a-Si₃N₄ [4.3 NH₂ + 4.3 NH per nm²] in comparison with a-SiO₂ [4.1 OH per nm²], initial uptake of dicarbonyl(methylcyclopentadienyl)(nitrosyl)molybdenum with no inhibitor, p_precursor = 10 Pa by transition-state theory on optB88-vdW//r²SCAN+rVV10 (no better than guessing on published processes) (remark: r2SCAN+rVV10 missed its lab check on sticking probabilities; first steps on ideal surfaces, not a film's selectivity; one patch of a glass that a learned potential made; the limits are for a further step that takes 1 s or no time; the slab has a lower form; this approach missed its lab check on selectivity) -> lower bound on log10 of the Si₃N₄:SiO₂ uptake-rate ratio at 150 °C -9.8, upper limit of log10 of the uptake rate on Si₃N₄ over that on SiO₂ at 150 °C 1.3